1. Ti2WCu (P4/mmm): HSE density of states within about 0.4 eV of the Fermi level 0.762 states/eV per atom
2. Fe<sub>8</sub>Sc<sub>3</sub>Mg (R3m), neutral Sc vacancy (VSc) (next to 12 Fe, 3 Mg and 1 Sc), 36-atom supercell, referenced to the pure elements: r2SCAN+rVV10 (remark: doubtful: it includes the strain energy of another functional's geometry) formation energy 3.6 eV
3. α′-InAg<sub>3</sub>, (111) surface, 9.6 Å thin film: HSE calculated band gap 0.0 eV
4. InPd<sub>3</sub>Mg<sub>4</sub> (P4/mmm), Al on the Mg site (AlMg), site fraction 1/16: r²SCAN substitution energy -0.2 eV
5. PtY<sub>2</sub>Si<sub>3</sub> (P6/mmm), Zn on the Si site (ZnSi), site fraction 1/12: optB88-vdW density of states within about 0.4 eV of the Fermi level 0.378 states/eV per atom
6. CoUP<sub>2</sub> (P4/nmm), (100) surface, 5.5 Å thin film: MACE-MPA-0 (machine-learned potential) surface energy 1.5 J/m²
7. Mo<sub>2</sub>Zr<sub>3</sub>HfSi<sub>4</sub> (Amm2): PET-MAD-S 1.6 (machine-learned potential) shear modulus (Hill average) 117.1 GPa, Young's modulus (Hill average) 282.5 GPa, highest zone-centre vibration of the computed cell 435.0 cm⁻¹, energy of mixing from Hf2MoSi2 and Zr2MoSi2 in the P4/mbm structure -1.303 meV/atom, Poisson's ratio (Hill average) 0.206, longitudinal speed of sound in a polycrystal 6.529 km/s
8. Zn<sub>4</sub>Cu<sub>2</sub>La (I4/mmm), (101) surface, 12.1 Å thin film: MS-B86bl work function 4.3 eV
9. K<sub>3</sub>H<sub>2</sub>F (Immm), O on the F site (OF), site fraction 1/5: r2SCAN+rVV10 substitution energy 4.1 eV
10. GaZnMg (C2/m): r²SCAN density of states within about 0.4 eV of the Fermi level 0.284 states/eV per atom
11. In<sub>2</sub>Ag<sub>2</sub>Au<sub>3</sub> (C2/m), (001) surface, 12.9 Å thin film: GGA-PBEsol mean distance to the nearest neighbour 2.804 Å, distance between the film's outermost nuclei 11.93 Å, shortest distance between two atoms 2.784 Å
12. ordered BeZn0.5Hg0.5S2 (Pm): v2-sregTM electron effective mass 0.30 electron masses